DFT results

At the HSE level, substitutional scandium on the hafnium site neighboring substitutional strontium on the hafnium site (Sc_Hf–Sr_Hf) in ordered Hf0.5Zr0.5O2 (No. 7) (polar orthorhombic phase, Hf and Zr in alternate (001) planes, charge 0, spin 1/2, about C1 symmetry, nucleus: Sr with 8 O at 2.32 to 3.12 Å, part of the defect, 2.32 Å from the atom with the most spin) (remark: a lower, rearranged state exists) shows a nuclear quadrupole coupling constant of ⁸⁷Sr of 52.9 MHz, an EFG asymmetry parameter η of 0.72, an atomic spin population (Voronoi partitioning) of 0.022 electrons, a s-orbital spin population in the atom's PAW sphere of 0.007 electrons, a p-orbital spin population in the atom's PAW sphere of 0.014 electrons and a d-orbital spin population in the atom's PAW sphere of 0.013 electrons. At the RPBE//rev-vdW-DF2 level, the reaction MoH2(EtCp)2* → MoH2(EtCp)* + (EtCp)* on Mo(110) precovered with 9.1 CO per nm² (surface cell area 1.75 nm²) (remark: the barrier may be far too high, as the path may not begin at the reactant's lowest pose; the barrier may be far too high, as the top wasn't joined to the reactant; no saddle, as the path falls straight to the products) shows an energy of the highest point on the proposed path relative to the gas-phase reactant of 2.25 eV.